Calculated properties

zinc blende aluminum antimonide, substitutional Si impurity at the Al site (SiAl), charge -1, Si relaxed off the site, like an interstitial beside a vacancy | PBEsol (partly with r²SCAN force constants) + T-matrix (remark: not checked against measurements; the defect's scattering is probably a little low; a charged defect's resonance can depend on the cell's size; from a small supercell, whose images affect the defect strongly) | lowest phonon resonance frequency (sharp or broad resonance) in the scattering phase shifts: 1.2 THz
YAl3N4 (#8), substitutional Nb impurity at the Al site (NbAl), an ordered alloy, on the 2a site with 4 N neighbours at a mean 1.95 Å | r²SCAN with HSE06 band edges | 0–0 transition energy for hole capture starting from charge state +1: 2.52 eV | reorganization energy for hole capture by the q = +1 defect: 0.79 eV | average phonon energy for hole capture in charge state +1: 75 meV | lower bound on the HR factor for hole capture at charge +1: 10.6 | classical hole capture barrier from the configuration coordinate diagram (initial charge +1): 0.94 eV | emission FWHM at room temperature for hole capture in charge state +1: 0.61 eV
zinc-blende GaP (F-43m), Sb on Ga's site, charge 0, atom: P with 3 Ga at 2.32 to 2.36 Å and 1 Sb at 2.63 Å, 2.6 Å from the defect | r2SCAN | ground-state Bader charge of P: -0.81 e | Δq_Bader(P) relative to the pristine bulk: -0.01 e
4H-silicon carbide, N–N defect pair (N_C–N_i), on the quasi-cubic site of C, net spin 1 μB at charge +1 and 0 μB at charge 0, in a metastable form at charge 0 | DD-r²SCAN (remark: it has rearranged away from the named sites; the carrier changes its orbital on the way; such barriers missed their lab check, and real ones can be far lower) | Marcus activation energy for hole capture by the defect in charge state 0: 0.08 eV
hydroxylated rutile SnO2 (110) surface with terminal and bridging OH densities of 4.7 and 4.7 nm⁻² respectively, reaction O-H* + InCp → O-In* + CpH (first ligand exchange), 1.29 nm² cell | r²SCAN+rVV10 (remark: this method missed its lab check on barriers; a higher saddle may lie on the way; sensitive to the slab's thickness; the path was followed in a higher electronic state) | Ea (relative to the adsorbed state): 0.95 eV | apparent activation energy (TS relative to the separated reactants): -0.34 eV | backward barrier from the adsorbed products: 0.50 eV
a single Co adatom at a close-packed step of Ta(110) | PBEsol (remark: functionals disagree on its spin) | energy at the lower step edge relative to the terrace: -0.658 eV
TiAlN2 (I41/amd), S trapped at a vacancy of Al | r2SCAN (remark: not checked against measurements; the small cell strains the interstitial, raising its energy; the lone vacancy reconstructs, with one Ti atom moved from its own site to a site of Al) | log10 of the vacancy-to-host-atom ratio at which half of the sulfur is trapped at 100 °C: -15.3 | log10 of the vacancy-to-host-atom ratio at which half of the sulfur is trapped at 400 °C: -8.6 | log10 of the vacancy-to-host-atom ratio at which half of the sulfur is trapped at 800 °C: -5.4
OH⁻-induced rupture of the Ge–Ge bond in the model germanium cluster GeH(OH)2-GeH3 in water with N(CH3)4⁺ present, 3 further explicit waters, etchant at 1 mol/L, its parts already together, associative path | r²SCAN-D4/SMD//B3LYP-D4 (remark: this method missed its lab check) | complexation free energy at 25 °C (reactant complex minus separated reactants): -1.1 kJ mol⁻¹ | first transition-state Gibbs energy referenced to infinitely separated reactants (germanium–oxygen bond formation and 2 hydrogen transfers, 25 °C): 27.9 kJ mol⁻¹ | free energy of intermediate 1 (adduct) at 25 °C with respect to the separated reactants: 15.1 kJ mol⁻¹ | Gibbs free energy of TS2 (Ge–Ge bond cleavage) relative to the separated reactants at 25 °C: 55.8 kJ mol⁻¹ | second-intermediate free energy referenced to the free reactants (bond broken, entering group bonded to the centre, 25 °C): 40.8 kJ mol⁻¹ | TS3 free energy referenced to the free reactants (H transfer, 25 °C): 50.9 kJ mol⁻¹